SrPtBr<sub>6</sub> (R-3m) by r2SCAN+D3(BJ) -> orientationally averaged effective hole mass (harmonic average) 1.813 mₑ
GaSF (P3m1) by HSE06+D3 -> mean atomic volume 20 Å³ per atom
Ba2SiGeTe6 (P-1), P-1 order with 100% unlike pairs by r²SCAN -> ΔE relative to the P1 configuration -0.299 meV per atom
Gd6UO12 (R-3) by TASK -> maximum spin magnetic moment on a single atom 6.742 μB